compound & functional & remark & result \\
\hline
interstitial H2 molecule in 2:3:1 amorphous In-Ga-Zn oxide (ratio In:Ga:Zn) & r2SCAN & a learned potential made the glass; not checked against measurements & std. dev. among sites neighboring voids of the lowest single-hop activation barrier from H2 to one metal-coordinated H plus a hydroxyl (charge 0) 0.26 eV; standard deviation across sites next to voids of the minimum single-jump diffusion barrier of H2 (q = 0) 0.46 eV \\
interstitial H2 molecule in 3:1:2 amorphous In-Ga-Zn oxide (ratio In:Ga:Zn) & HSE06 (relaxed in HSE06) & a learned potential made the glass; not checked against measurements & std. dev. among sites neighboring voids of the lowest single-hop activation barrier from H2 to one metal-coordinated H plus a hydroxyl (charge 0) 0.24 eV; standard deviation across sites next to voids of the minimum single-jump diffusion barrier of H2 (q = 0) 0.46 eV \\
an interstitial H2 molecule in amorphous Ga-Zn oxide (Ga:Zn = 1:5) & HSE06 & a learned potential made the glass; not checked against measurements & std. dev. among sites neighboring voids of the lowest single-hop activation barrier from H2 to one metal-coordinated H plus a hydroxyl (charge 0) 0.22 eV; standard deviation across sites next to voids of the minimum single-jump diffusion barrier of H2 (q = 0) 0.28 eV \\
interstitial molecular H2 in amorphous gallium zinc oxide (Ga:Zn = 1:1) & HSE06 (relaxed in HSE06) & a learned potential made the glass; not checked against measurements & std. dev. among sites neighboring voids of the lowest single-hop activation barrier from H2 to one metal-coordinated H plus a hydroxyl (charge 0) 0.36 eV; standard deviation across sites next to voids of the minimum single-jump diffusion barrier of H2 (q = 0) 0.43 eV \\
interstitial H2 molecule in 1:4:1 amorphous In-Ga-Zn oxide (ratio In:Ga:Zn) & HSE06 & a learned potential made the glass; not checked against measurements & standard deviation across sites next to voids of the minimum single-jump diffusion barrier of H2 (q = 0) 0.53 eV; std. dev. among sites neighboring voids of the lowest single-hop activation barrier from H2 to one metal-coordinated H plus a hydroxyl (charge 0) 0.32 eV \\
an interstitial H2 molecule in amorphous In-Ga-Zn oxide (In:Ga:Zn = 1:3:6) & HSE06 (relaxed in HSE06) & a learned potential made the glass; not checked against measurements & std. dev. among sites neighboring voids of the lowest single-hop activation barrier from H2 to one metal-coordinated H plus a hydroxyl (charge 0) 0.29 eV; standard deviation across sites next to voids of the minimum single-jump diffusion barrier of H2 (q = 0) 0.37 eV \\
interstitial molecular H2 in amorphous gallium zinc oxide (Ga:Zn = 5:1) & HSE06 (relaxed in HSE06) & a learned potential made the glass; not checked against measurements & std. dev. among sites neighboring voids of the lowest single-hop activation barrier from H2 to one metal-coordinated H plus a hydroxyl (charge 0) 0.20 eV; standard deviation across sites next to voids of the minimum single-jump diffusion barrier of H2 (q = 0) 0.48 eV \\
interstitial molecular H2 in amorphous indium gallium oxide (In:Ga = 2:1) & r2SCAN & a learned potential made the glass; not checked against measurements & std. dev. among sites neighboring voids of the lowest single-hop activation barrier from H2 to one metal-coordinated H plus a hydroxyl (charge 0) 0.27 eV; standard deviation across sites next to voids of the minimum single-jump diffusion barrier of H2 (q = 0) 0.36 eV \\